Calculated properties

Calculations on a (110) slab of Cr1 Mo1 V2 (space group Fm$\bar{3}$m) (film 12.6 angstroms in thickness) with r²SCAN yield a near-Fermi-level density of states (DOS, window half-width ≈ 0.2 eV) of 0.990 states/eV per atom.
With PET-OMat-S (machine-learned potential), we obtain for PdZrAs2 (space group P4/nmm) a V/N of 17.9 A^3/atom.
With r2SCAN+SOC, we obtain for Al substituting for Ga (site 1 of 3) in Zr3Ga5 (space group Cmcm) (1 in 20) (remark: doubtful: it includes the strain energy of another functional's geometry) a substitution energy E$_{sub}$ of 0.18 eV.
Calculations on the (110) surface of GeTe2 (space group I-42d) (8.2 Å film) with PBEsol yield a surface energy per unit area of 0.31 J m⁻².
Calculations on substitutional Al on the Co site in B1 Co1 Ni1 (space group Fdd2) (1 out of 8) with r²SCAN yield a near-Fermi-level density of states (DOS, window half-width ≈ 0.4 eV) of 0.648 states/eV per atom.
Calculations on a neutral Te-on-Se antisite in a sheet of W2SeTe3 (36-atom cell) with HSE06 (remark: doubtful) yield an E$_{vac}$ − E$_{F}$ of 4.50 eV.
With AM05, we obtain for Cu2ZnGeTe3Se (space group Cm) (remark: doubtful: it includes the strain energy of another functional's geometry) a mixing energy relative to Cu$_{2}$ZnGeTe$_{4}$ and Cu$_{2}$ZnGeSe$_{4}$ in the I$\bar{4}$2m structure of 7.262 meV/atom.
Calculations on Al2 Ga2 S2 Se1 Te3 (space group P1) with HSE06 (remark: doubtful: it includes the strain energy of another functional's geometry) yield a mixing energy relative to GaAlSSe$_{2}$ and GaAlSTe$_{2}$ in the Cc structure of 10.08 meV/atom.
Calculations on Au2 Nb1 (space group P6/mmm) with WC yield a near-Fermi-level density of states (DOS, window half-width ≈ 0.2 eV) of 0.320 states/eV per atom and an avg. Fermi velocity v$_{F}$ of 6.039 10⁵ m/s.
Calculations on the (11-20) surface of ZnInAsSe (space group R3m) (4.2 Å film) with LDA (remark: doubtful: it includes the strain energy of another functional's geometry) yield a surface energy per unit area of 0.52 J m⁻².
Calculations on N5 Sn2 Ti3 (space group C2/m) with HSE06 (remark: doubtful: it includes the strain energy of another functional's geometry) yield an enthalpy of formation of -0.60 eV/atom.
Calculations on a (010) slab of Hg2 S4 Se1 Zn3 (space group Cm) (film 7.9 angstroms in thickness) with r²SCAN yield an ionization potential (IP) of 6.08 eV.
Calculations on a (100) slab of As4 Ga5 N1 (space group Imm2) (film 3.8 angstroms in thickness) with HSE06 (remark: doubtful: it includes the strain energy of another functional's geometry) yield a surface energy per unit area of 0.42 J m⁻².
Calculations on a sheet of ZnSbI (space group Cmcm) (1 layer) with r2SCAN+D3(BJ) yield an ionization potential (IP) of 5.01 eV.
With r²SCAN, we obtain for CuAl2Se4 (space group I-42m) an enthalpy of formation of -0.75 eV/atom.
With DD-PBE0, we obtain for substitutional P on the N site in Hf2 N2 O1 (space group I4/mmm) (1 out of 10) a computed largest eigenvalue gap in the neighborhood of the Fermi level of 2.591 eV and a computed ε(lowest unoccupied) − ε(highest occupied) of 2.591 eV.